Q: What does RS-DDH give for tetragonal ordered Mg0.5Hg0.5Se (P-4m2, no. 115)?
A: The calculated smallest direct gap is 1.374 eV.

Q: What does HSE06 hybrid DFT give for cubic InZrCu4 (F-43m, no. 216) (remark: without LO-TO splitting)?
A: The top optical phonon is 290 cm-1.

Task: estimate the SG4 result for Ag8SF6 (R-3) (+1.5% biaxial strain in the (10-10) plane) (remark: doubtful: the gap is so narrow that the bands may be crossed or inverted).
Answer: calculated band gap 0.08 eV

Task: estimate the GGA-PBEsol result for tetragonal NbCu3 (P4/mmm, no. 123).
Answer: bulk modulus 171 GPa